Simulation summary

β-Ga2O3, point defect Br_O, +2 charge state, spin-1/2, at the O site with 3 Ga neighbors at an average distance of 1.91 Å, near-C1 symmetry by r²SCAN on HSE06 geometries (remark: this charge is never the stable one) → spin population summed over all Br atoms 0.25 electrons, spin population summed over all Ga atoms -0.01 electrons, spin population summed over all O atoms 0.75 electrons
single adatom of Mn at a step of type A (square microfacet) on Hf(0001) by transition-state theory on r²SCAN+rVV10 with PBEsol's prefactor (remark: this method missed its lab check on barriers; the search for paths was incomplete; a saddle lies slightly off the traced path; functionals disagree on its spin; the slab's magnetism may be an artefact; only a scale, as the barrier is under 3 kT) → k_terrace per path for hopping (T = 25 °C) 1.2e+11 s⁻¹, k_terrace per path for hopping (T = 100 °C) 2e+11 s⁻¹, k_terrace per path for hopping (T = 250 °C) 3.6e+11 s⁻¹, k_terrace per path for hopping (T = 400 °C) 5e+11 s⁻¹
monoclinic-phase HfO2(010) between two Mo(110) electrodes, Mo atom (bonded to 1 H at 1.78 Å and 10 Mo at 2.69 to 3.15 Å; bonded to the added H; in the electrode's outer plane) at H on O's site (1.8 Å into the monoclinic HfO2(010) from the electrode's outer plane) in a stack by LAK ΔSCF on r²SCAN geometries (remark: atoms' shifts narrowly missed their lab check; one small model of the interface; atoms move off their sites) → Mo 3d5/2 BE (vs. E_F, calibrated to one measured line) 228.02 eV, Mo 3d binding energy shift with respect to the average peak position within the electrode without the defect -0.16 eV
anatase (TiO2), N_O–F_O pair, charge +1, spin 1/2, about Cs symmetry, nucleus: O with 3 Ti at 1.92 to 2.00 Å, 3.05 Å from the atom with the most spin, mean of 2 alike by r²SCAN on HSE06 geometries (remark: this charge is never the stable one) → electric quadrupole interaction constant eQV_zz/h of O-17 1.03 MHz, Voronoi spin population of the atom 0.015 electrons
the reaction Ru(Me-amd)(CO)* → Ru(CO)* + Me-amd* on Ru(10-15) precovered with 11.8 O per nm², 1.35 nm² cell, Me-amd: N,N'-dimethylacetamidinate by rev-vdW-DF2 (remark: this method missed its lab check on clean surfaces' barriers; the saddle has no imaginary mode on a rigid slab; the search may have missed a lower arrangement of the layer; DFT didn't follow the whole path) → activation barrier relative to the adsorbed reactant 1.36 eV
In-Ga-Zn oxide (amorphous, 1:1:2 metal atomic ratio), Ga atom (bonded to 4 O; 3.70 Å from the defect) at an O vacancy with one H 4.8 Å away (charge -1; as H on metal; the missing O was bonded to 1 In and 2 Zn; the metals nearest to the vacant site are In at 1.4 Å, Zn at 2.0 Å, Zn at 2.5 Å, Zn at 3.1 Å and Zn at 3.3 Å) by LAK on r²SCAN geometries (remark: such values missed their lab check; a learned potential made the glass; metals trap two of the electrons, and in HSE06 such forms are almost never as stable as charge +1) → nuclear quadrupole coupling constant C_Q of ⁷¹Ga 31.5 MHz
α-quartz SiO2(0001) with a geminal-silanol density of 9.7 nm⁻², plus 1.4 HF/nm², recoil ejection of H2O from the surface, E_recoil = 0.7655 eV applied to H2O as a whole along the outward surface normal, no covalent bond to the surface, H outermost, 1.44 nm² surface cell, 0 K, one trajectory by r²SCAN molecular dynamics (remark: may be off, as the trajectory didn't conserve energy well) → potential energy change at 19.3 fs 0.12 eV, potential energy change at 38.8 fs 0.30 eV, potential energy change at 62.8 fs 0.46 eV, potential energy change at 91.3 fs 0.56 eV
Co atom dissolved interstitially in amorphous As2Se3, q = 0, mean over supercells by HSE06 on r²SCAN geometries (remark: not checked against measurements; a learned potential made the glass; an electronic state is unsure; the guest binds to a flaw of the glass in some cells; a lower path may be missing) → diffusion barrier for 10 Å of travel starting at the global-minimum site 1.50 eV
initially clean Pd(111) after adsorption of 11.4 O atoms per nm², surface unit cell of 0.79 nm² by rev-vdW-DF2//r²SCAN+rVV10 (remark: a rebuilt layer, which a real surface needn't reach; its electronic state is in doubt; r2SCAN+rVV10 missed its lab check on level shifts; r2SCAN+rVV10's magnetism here may be an artefact) → work function (WF) 6.39 eV, ΔΦ relative to the unmodified surface 0.89 eV
bare AlN(10-10), Ti atom (in C6H18N3Ti; bonded to 3 N, and to 2 N of the surface) of the adsorbed product of the step Ti(NMe2)4 → Ti(NMe2)3* + NMe2*, coverage 1.08 per nm² by HSE06 ΔSCF on r²SCAN+rVV10 geometries (remark: not checked against measurements; the product may have lower forms; less sure, as electrons probably drifted into a level that the hole pulls down; less sure for a transition metal in a compound) → core-level Ti 2p3/2 binding-energy shift (relative to Ti bonded to 4 N in gaseous Ti(NMe2)4) 0.89 eV
gaseous OsBr3, name: osmium tribromide by G0W0@ωB97X-D3(BJ)//ωB97X-D3(BJ) (remark: not checked against measurements) → negative of the energy of occupied level 1 relative to vacuum, counted from the highest, degenerate levels grouped 8.8 eV, negative of the energy of occupied level 2 relative to vacuum, counted from the highest, degenerate levels grouped 9.0 eV, negative of the energy of occupied level 3 relative to vacuum, counted from the highest, degenerate levels grouped 9.4 eV, negative of the energy of occupied level 4 relative to vacuum, counted from the highest, degenerate levels grouped 9.9 eV, negative of the energy of occupied level 5 relative to vacuum, counted from the highest, degenerate levels grouped 10.0 eV, negative of the energy of occupied level 6 relative to vacuum, counted from the highest, degenerate levels grouped 10.6 eV
V_Ga near the Al2O3/(110)-oriented In0.5Ga0.5As interface, 1.0 Å into the In0.5Ga0.5As from interface 1, the upper (110) face of In0.5Ga0.5As against Al2O3, at a site bonded to 3 As + 1 O, Fermi level at the VBM of In0.5Ga0.5As, against α-Ga by HSE06 (remark: one site in one model; includes a wider rearrangement of the stack; a hybrid's energy for a metal is a doubtful reference; not checked against measurements) → formation energy of the defect with charge q = 0 2.26 eV, formation energy of the defect with charge q = -3 4.08 eV